DFT results

According to ωB97M-V//r2SCAN+rVV10, the reaction O-[C6H12BO2]* + Hf(NMe2)4 → O-Hf(NMe2)3* + [C6H12BO2]NMe2 (Hf(NMe2)4 = tetrakis(dimethylamido)hafnium) at a full inhibitor layer of pinacolborane (bound by HBpin + H* → BC6H12O2* + H2; 3.3 per nm²), less one molecule per cell, on amorphous HfO2 with 6.7 OH per nm² (1.19 nm² cell) (remark: not checked against measurements; from a constrained structure, not a true saddle; one patch of a glass that a learned potential made; the true top may be higher) has an apparent barrier (transition state vs. separated reactants) of 0.00 eV and a ΔE‡ (from the adsorbed state) of 1.08 eV.